Simulation summary

According to transition-state theory on CCSD(T)//PBE0-D3(BJ), the gas-phase reaction S(OtBu)2 → S(OH)(OtBu) + Me2C=CH2 (remark: not checked against measurements) has a log10[k∞(200 °C)/s⁻¹] of -10.4, a log10[k∞(300 °C)/s⁻¹] of -6.1 and a log10[k∞(400 °C)/s⁻¹] of -3.1.

According to transition-state theory on ωB97M-V//PBE0-D3(BJ), the gas-phase reaction GeMe3(NHEt) → GeMe3(NH2) + C2H4 (remark: not checked against measurements) has a log10[k∞(200 °C)/s⁻¹] of -16.6, a log10[k∞(300 °C)/s⁻¹] of -11.4 and a log10[k∞(400 °C)/s⁻¹] of -7.7.

At the transition-state theory on ωB97M-V//PBE0-D3(BJ) level, the gas-phase reaction SiMe3(OiPr) → SiHMe3 + Me2CO (remark: not checked against measurements) shows a log10[k∞(200 °C)/s⁻¹] of -19.5, a log10[k∞(300 °C)/s⁻¹] of -13.8 and a log10[k∞(400 °C)/s⁻¹] of -9.8.

According to transition-state theory on ωB97M(2)//PBE0-D3(BJ), the gas-phase reaction InMe2Et → InHMe2 + C2H4 (remark: not checked against measurements) has a log10[k∞(200 °C)/s⁻¹] of -5.5, a log10[k∞(300 °C)/s⁻¹] of -2.4 and a log10[k∞(400 °C)/s⁻¹] of -0.2.

According to transition-state theory on ωB97M(2)//PBE0-D3(BJ), the gas-phase reaction SbH2(OiPr) → SbH3 + Me2CO (remark: not checked against measurements) has a log10[k∞(200 °C)/s⁻¹] of -11.7, a log10[k∞(300 °C)/s⁻¹] of -7.3 and a log10[k∞(400 °C)/s⁻¹] of -4.3.

At the transition-state theory on ωB97M(2)//PBE0-D3(BJ) level, the gas-phase reaction PH2(OtBu) → PH2(OH) + Me2C=CH2 (remark: not checked against measurements) shows a log10[k∞(200 °C)/s⁻¹] of -10.9, a log10[k∞(300 °C)/s⁻¹] of -6.4 and a log10[k∞(400 °C)/s⁻¹] of -3.3.

According to transition-state theory on CCSD(T)//PBE0-D3(BJ), the gas-phase reaction In(OiPr)3 → InH(OiPr)2 + Me2CO (remark: not checked against measurements) has a log10[k∞(200 °C)/s⁻¹] of -0.1, a log10[k∞(300 °C)/s⁻¹] of 2.4 and a log10[k∞(400 °C)/s⁻¹] of 4.2.

According to transition-state theory on PBE0-D3(BJ), the gas-phase reaction SeH(OMe) → Se + MeOH (remark: not checked against measurements; the products need a change of spin) has a log10[k∞(200 °C)/s⁻¹] of -5.5, a log10[k∞(300 °C)/s⁻¹] of -2.2 and a log10[k∞(400 °C)/s⁻¹] of 0.0.